First-principles data

[hybrid DFT (HSE06)] m-hafnium dioxide, La_Hf–Cuᵢ complex, charge +1, spin 1/2, about C1 symmetry, nucleus: Cu with 4 O at 1.91 to 1.92 Å and 2 Hf at 2.56 Å, part of the defect and with the most spin (remark: transition-metal guests' couplings missed their lab check; much of the isotropic part may be the PAW potential's error; the orbital term is left out, and may be large): principal ⁶³Cu hyperfine value (smallest in size) = -121 MHz, principal ⁶³Cu hyperfine value (middle in size) = -123 MHz, principal ⁶³Cu hyperfine value (largest in size) = -888 MHz, core-polarization part of the isotropic ⁶³Cu hyperfine coupling = -190 MHz
[hybrid DFT (HSE06)] 3C-gallium(III) phosphide, Cu_Ga, charge -1, spin 1/2, about C1 symmetry, nucleus: Cu with 4 P at 2.29 to 2.30 Å, part of the defect and with the most spin (remark: transition-metal guests' couplings missed their lab check; much of the isotropic part may be the PAW potential's error; the orbital term is left out, and may be large): principal ⁶³Cu hyperfine value (smallest in size) = 67.0 MHz, principal ⁶³Cu hyperfine value (middle in size) = -110 MHz, principal ⁶³Cu hyperfine value (largest in size) = -314 MHz, core-polarization part of the isotropic ⁶³Cu hyperfine coupling = -70.7 MHz